First-principles data

Task: estimate the DFT-PBEsol result for PtAg2Cu3 (Cm, #8).
Answer: shortest distance from Cu to its first shell of neighbours 2.583 Å and longest distance from Cu to its first shell of neighbours 2.780 Å

Task: estimate the DFT-r2SCAN result for Ag3Cu3Sn2 (Pm, #6).
Answer: shortest distance from Cu to its first shell of neighbours 2.583 Å and longest distance from Cu to its first shell of neighbours 3.450 Å